Simulation summary

- Cu(111) (clean) vs. a-SiO$_{2}$ (4.1 OH nm⁻²), initial uptake of trimethylaluminium after the inhibitor butanethiol (100 Pa; a layer with a one-molecule gap in each cell wherever it stays), under 10 Pa of precursor: transition-state theory on optB88-vdW//r2SCAN+rVV10 (no better than guessing on published processes) (remark: r2SCAN+rVV10 missed its lab check on sticking probabilities; first steps on ideal surfaces, not a film's selectivity; one patch of a glass that a learned potential made; the limits are for a further step that takes 1 s or no time; the slab has a lower form; this approach missed its lab check on selectivity; uptake on Cu(111) may be too high) lower estimate of log10 of the relative uptake rate, Cu(111) vs. SiO$_{2}$, at T = 150 °C -12.8, lower estimate of log10 of the relative uptake rate, Cu(111) vs. SiO$_{2}$, at T = 250 °C -11.3, upper limit of log10(R_Cu(111)/R_SiO$_{2}$) for uptake at 150 °C -6.4, upper limit of log10(R_Cu(111)/R_SiO$_{2}$) for uptake at 250 °C -6.1